Simulation summary

formula	symmetry	case	theory	result
Ba2VOF6	Cc	-	r²SCAN+U	elastic constant (C44) 32.5 GPa; elastic constant (C55) 30.2 GPa; elastic constant (C66) 31.7 GPa; elastic constant (C15) -11.3 GPa; elastic constant (C25) 2.8 GPa; elastic constant (C35) -6.1 GPa
ScAuGa	P-62m	-	r²SCAN	shear modulus 60.3 GPa; Young's modulus 154 GPa; Poisson ratio 0.28; density 9.48 g/cm³; hydrostatic bulk modulus 114 GPa; universal anisotropy index 0.49
Rh₂Si₂Th	I4/mmm, No. 139	-	r²SCAN	absorption of a small sphere in water (400 to 700 nm) 17 μm²/μm³; absorption of a small sphere in water (700 to 1350 nm) 6.1 μm²/μm³
Ga₄Ti₅Zn	P4/mmm, No. 123	-	r²SCAN	log moment slope with log volume 1.90; hydrostatic bulk modulus 123 GPa
BrPtTe₂	C2/m, No. 12	-	r²SCAN+rVV10	states at Fermi level with spin-orbit coupling 0.05 per eV per atom
C₁₀H₇Br₅O	P1̄, No. 2	-	r²SCAN+rVV10	nearest neighbours (C–H) 1.09 Å; nearest neighbours (C–O) 1.36 Å; nearest neighbours (C–C) 1.39 Å; nearest neighbours (C–Br) 1.88 Å
Ba₄Cl₂N₄W	P2₁/m, No. 11	-	HSE06	theoretical least direct gap 3.34 eV; theoretical band gap with spin-orbit coupling 3.31 eV; theoretical least direct gap with spin-orbit coupling 3.33 eV
Hf₂N₃Ti	I4/mmm, No. 139	-	r²SCAN	states at the Fermi level 0.34 per eV per atom
FeGe₃Y	I4mm, No. 107	-	r²SCAN	states at the Fermi level per eV per atom of its element (Y 4d) 0.25; states at the Fermi level per eV per atom of its element (Fe 3d) 1.04; states at the Fermi level per eV per atom of its element (Ge 4s) 0.039; states at the Fermi level per eV per atom of its element (Ge 4p) 0.17
CaBi2O4	Pnma	-	r²SCAN	field gradient Vzz (Ca) -2.78 ×10²¹ V/m²; field gradient's asymmetry (Ca) 0.95; quadrupole coupling size (Ca) 2.74 MHz; highest NQR line (Ca) 0.531 MHz
Ga₂Hf₂Ru₃	C2/m, No. 12	-	r²SCAN	states at the Fermi level per eV per atom of its element (Hf 5d) 0.28; states at the Fermi level per eV per atom of its element (Ru 4d) 0.68; states at the Fermi level per eV per atom of its element (Ga 4s) 0.050; states at the Fermi level per eV per atom of its element (Ga 4p) 0.31
MoSe₆W₂	P3m1, No. 156	-	r²SCAN+rVV10	field gradient Vzz (Mo) -7.01 ×10²¹ V/m²; field gradient's asymmetry (Mo) 0.00; quadrupole coupling size (Mo) 3.73 MHz; highest NQR line (Mo) 1.12 MHz
AgAuPdSn₂	P4/nmm, No. 129	119Sn Mössbauer spectroscopy	r²SCAN	mean isomer shift against CaSnO3 or SnO2 2.31 mm/s
strontium tungsten oxide	Cmc2₁, No. 36	-	r²SCAN	distance to the next valence band 0.00 eV
GdI₆KRb₂	C2, No. 5	-	r²SCAN+rVV10 shifted to the HSE06 gap	onset of direct absorption at 1 per μm 4.43 eV; theoretical onset above band gap 0.24 eV; onset of direct absorption at 10 per μm 5.44 eV; direct absorption at 589 nm 0.00 per μm; efficiency of an ideal solar cell 0.5 μm thick by direct absorption 0.0 %
C₁₀H₇Br₂NO₃S	P1̄, No. 2	-	r²SCAN + SOC	valence spin splitting 0.00 meV; valence spin splitting coefficient α 0.00 eV Å; conduction spin splitting 0.00 meV; conduction spin splitting coefficient α 0.00 eV Å